Computed values

Calculations on SrGe3Se4 (space group Pm) with r²SCAN+rVV10 yield an electron effective mass m* of 0.35 m_e.

Calculations on Ba2Au12Al7 (space group P-6) with DFT (r2SCAN) yield a ρλ product along the least favorable axis of 32.7 ×10⁻¹⁶ Ω m².

Calculations on MnRhSn (space group P6$_{3}$/mmc) with DFT (r2SCAN) yield a bare plasma frequency ω$_{pl}$ of 5.78 eV, an rms Fermi velocity ⟨v_F²⟩^(1/2) of 7.45 ×10⁵ m/s, a figure of merit ρ$_{0λ}$ of 11.3 ×10⁻¹⁶ Ω m², a lowest plasma frequency ω$_{p}$ of 5.67 eV, a maximum Drude plasma frequency of 6.00 eV and a product of resistivity and electron mean free path along the most favourable axis of 9.93 ×10⁻¹⁶ Ω m².

With r²SCAN+rVV10, we obtain for BiAlTeCl$_{4}$ (space group I$\bar{4}$) a bulk modulus B$_{0}$ of 17 GPa.

With r²SCAN+rVV10, we obtain for TlAgPu$_{2}$Br$_{8}$ (space group P2/m) a formation energy from the elements of -1.46 eV/atom.

Calculations on CaSmCuO3Cl (space group P4/nmm) with DFT (r2SCAN) yield a hole eff. mass (ab plane) of 0.36 m_e.

Calculations on ordered Cs$_{0.5}$K$_{0.5}$Cl$_{3}$ (space group P2/m) with r²SCAN+rVV10 yield an electron m* at 13° relative to [101] of 0.82 m_e, a conduction-band effective mass along b of 13 m_e and an electron m* at 12° relative to [10$\bar{1}$] of 15 m_e.

With r²SCAN+rVV10, we obtain for KTlTaCl$_{6}$ (space group P$\bar{3}$1c) a spontaneous magnetization of 0.043 T.